First-principles data

bare Ru(0001) surface, reaction Ru(EtCp)2 → C14H17Ru* + H* (by C-H scission; Ru(EtCp)2 = bis(ethylcyclopentadienyl)ruthenium) at a full inhibitor layer of pivalic acid (bound by tBuCOOH → C5H9O2* + ½ H2; 3.8 per nm²), in-plane cell area 1.57 nm² by r2SCAN+rVV10 (remark: an unconfirmed saddle; the inhibitors move aside, over an unknown barrier) -> Bader charge of the reacting Ru atom at the transition state 0.12 e, Bader charge of the reacting C atom at the transition state -0.17 e, Bader charge of the reacting H atom at the transition state -0.09 e